DFT results

When B on Mg's site next to Ga on Mg's site in MgO (Fm-3m) (charge +1, spin 1/2, about Cs symmetry, nucleus: O with 5 Mg at 1.97 to 2.05 Å, 2.76 Å from the atom with the most spin) is calculated with r²SCAN on HSE06 geometries (remark: this charge is never the stable one; in a test radical the isotropic part was over 25% off the all-electron value), the ¹⁷O A_iso is -43.0 MHz and the anisotropic part b of the ¹⁷O hyperfine interaction (A∥ = a_iso + 2b) is -4.78 MHz.

We ran r²SCAN on HSE06 geometries on sodium at the aluminum position in α-Al2O3 (R-3c, rhombohedral) (charge 0, spin 1, about C1 symmetry, nucleus: O with 3 Al at 1.87 to 1.96 Å and 1 Na at 2.11 Å, with the most spin, mean of 2 alike) (remark: in a test radical the isotropic part was over 25% off the all-electron value) and found that its ¹⁷O A_iso is -39.5 MHz and its anisotropic part b of the ¹⁷O hyperfine interaction (A∥ = a_iso + 2b) is -46.1 MHz.

We ran PBEsol on HSE06 geometries on iridium at the zirconium position in monoclinic ZrO2 (P21/c, monoclinic) (charge 0, spin 1/2, about C1 symmetry, nucleus: O with 1 Ir at 2.07 Å and 3 Zr at 2.19 to 2.32 Å, 2.07 Å from the atom with the most spin) and found that its ¹⁷O A_iso is -8.58 MHz, its anisotropic part b of the ¹⁷O hyperfine interaction (A∥ = a_iso + 2b) is -8.56 MHz, its ¹⁷O quadrupolar coupling constant C_Q is -4.08 MHz and its net unpaired spin inside the atomic Voronoi polyhedron is 0.055 electrons.

When Al on Ge's site next to Al on Ge's site in alpha-quartz GeO2 (P3121) (charge -1, spin 1/2, about C1 symmetry, nucleus: O with 1 Ge at 1.70 Å and 1 Al at 1.72 Å, 2.88 Å from the atom with the most spin) is calculated with hybrid DFT (HSE06), the ¹⁷O A_iso is -0.47 MHz, the anisotropic part b of the ¹⁷O hyperfine interaction (A∥ = a_iso + 2b) is -5.13 MHz, the ¹⁷O quadrupolar coupling constant C_Q is -6.17 MHz, the quadrupolar asymmetry parameter η_Q is 0.35, the net unpaired spin inside the atomic Voronoi polyhedron is 0.027 electrons and the N_p↑ − N_p↓ in the atom's PAW sphere is 0.025 electrons.

We ran PBEsol on HSE06 geometries on fluorine at the oxygen position next to indium at the hafnium position in monoclinic HfO2 (P21/c, monoclinic) (charge -1, spin 1/2, on the O site with 3 Hf at a mean 2.08 Å, about C1 symmetry, nucleus: O with 2 Hf at 1.97 to 2.06 Å and 1 In at 2.16 Å, 2.16 Å from the atom with the most spin) (remark: this charge is never the stable one) and found that its ¹⁷O A_iso is -72.5 MHz, its anisotropic part b of the ¹⁷O hyperfine interaction (A∥ = a_iso + 2b) is -5.83 MHz, its ¹⁷O quadrupolar coupling constant C_Q is -1.67 MHz and its net unpaired spin inside the atomic Voronoi polyhedron is 0.051 electrons.

When gallium at the silicon position next to magnesium at the silicon position in α-quartz SiO2 (charge 0, spin 1/2, about C1 symmetry, nucleus: O with 1 O at 1.33 Å and 1 Mg at 2.13 Å, part of the defect and with the most spin) is calculated with hybrid DFT (HSE06), the ¹⁷O A_iso is -51.5 MHz, the anisotropic part b of the ¹⁷O hyperfine interaction (A∥ = a_iso + 2b) is -114 MHz, the ¹⁷O quadrupolar coupling constant C_Q is 17.9 MHz, the quadrupolar asymmetry parameter η_Q is 0.65, the net unpaired spin inside the atomic Voronoi polyhedron is 0.662 electrons and the PAW-sphere s spin population of the atom is 0.011 electrons.

When tungsten at the hafnium position next to yttrium at the hafnium position in HfZrO4 (Pc, monoclinic) (polar orthorhombic phase, Hf and Zr in alternate (001) planes, charge 0, spin 1/2, about C1 symmetry, nucleus: O with 1 W at 1.89 Å, 1 Zr at 2.21 Å and 1 Y at 2.35 Å, 1.89 Å from the atom with the most spin) is calculated with r²SCAN on HSE06 geometries (remark: in a test radical the isotropic part was over 25% off the all-electron value), the ¹⁷O A_iso is -5.85 MHz and the anisotropic part b of the ¹⁷O hyperfine interaction (A∥ = a_iso + 2b) is -10.8 MHz.

We ran PBEsol on HSE06 geometries on Al on Y's site in cubic Y2O3 (Ia-3) (charge +1, spin 1/2, on the Y site with 6 O at a mean 2.28 Å, about C1 symmetry, nucleus: O with 4 Y at 2.23 to 2.36 Å, 2.76 Å from the atom with the most spin) and found that its ¹⁷O A_iso is -9.60 MHz, its anisotropic part b of the ¹⁷O hyperfine interaction (A∥ = a_iso + 2b) is -15.9 MHz, its ¹⁷O quadrupolar coupling constant C_Q is 1.26 MHz and its net unpaired spin inside the atomic Voronoi polyhedron is 0.103 electrons.

We ran DD-PBE0 on HSE06 geometries on F on O's site next to La on Hf's site in HfSiO4 (I41/amd) (charge -1, spin 1/2, about Cs symmetry, nucleus: O with 1 Si at 1.64 Å and 2 Hf at 2.08 to 2.18 Å, 1.64 Å from the atom with the most spin) (remark: this charge is never the stable one) and found that its ¹⁷O A_iso is -95.6 MHz, its anisotropic part b of the ¹⁷O hyperfine interaction (A∥ = a_iso + 2b) is -10.3 MHz, its ¹⁷O quadrupolar coupling constant C_Q is -2.55 MHz and its net unpaired spin inside the atomic Voronoi polyhedron is 0.073 electrons.

When nitrogen at the oxygen position next to interstitial gallium in monoclinic Ga2O3 (charge +1, spin 1/2, on the O site with 3 Ga at a mean 1.87 Å, about Cs symmetry, nucleus: O with 3 Ga at 1.83 to 1.85 Å, 1.85 Å from the atom with the most spin) is calculated with DD-PBE0 on HSE06 geometries (remark: this charge is never the stable one), the ¹⁷O A_iso is -98.7 MHz, the anisotropic part b of the ¹⁷O hyperfine interaction (A∥ = a_iso + 2b) is -8.88 MHz, the ¹⁷O quadrupolar coupling constant C_Q is 5.69 MHz and the net unpaired spin inside the atomic Voronoi polyhedron is 0.066 electrons.

We ran DD-PBE0 on HSE06 geometries on nickel at the titanium position in anatase (TiO2) (charge -1, spin 1/2, about D2d symmetry, nucleus: O with 1 Ni at 1.85 Å and 2 Ti at 1.95 Å, 1.85 Å from the atom with the most spin, mean of 2 alike) and found that its ¹⁷O A_iso is -5.52 MHz, its anisotropic part b of the ¹⁷O hyperfine interaction (A∥ = a_iso + 2b) is 4.68 MHz, its ¹⁷O quadrupolar coupling constant C_Q is -5.01 MHz and its net unpaired spin inside the atomic Voronoi polyhedron is -0.040 electrons.

We ran hybrid DFT (HSE06) on gallium at the zinc position next to nitrogen at the oxygen position in wurtzite ZnO (P63mc, hexagonal) (charge +1, spin 1/2, about Cs symmetry, nucleus: O with 4 Zn at 1.94 to 2.03 Å, 3.16 Å from the atom with the most spin) and found that its ¹⁷O A_iso is -9.67 MHz, its anisotropic part b of the ¹⁷O hyperfine interaction (A∥ = a_iso + 2b) is -8.98 MHz, its ¹⁷O quadrupolar coupling constant C_Q is -0.98 MHz, its quadrupolar asymmetry parameter η_Q is 0.17, its net unpaired spin inside the atomic Voronoi polyhedron is 0.051 electrons and its PAW-sphere s spin population of the atom is 0.002 electrons.

When an oxygen vacancy next to a silicon vacancy in zircon-type ZrSiO4 (charge -3, spin 1/2, about Cs symmetry, nucleus: O with 1 Si at 1.60 Å and 2 Zr at 2.12 to 2.26 Å, 5.82 Å from the atom with the most spin) is calculated with DD-PBE0 on HSE06 geometries, the ¹⁷O A_iso is -8.86 MHz, the anisotropic part b of the ¹⁷O hyperfine interaction (A∥ = a_iso + 2b) is -0.80 MHz, the ¹⁷O quadrupolar coupling constant C_Q is -2.70 MHz and the net unpaired spin inside the atomic Voronoi polyhedron is 0.006 electrons.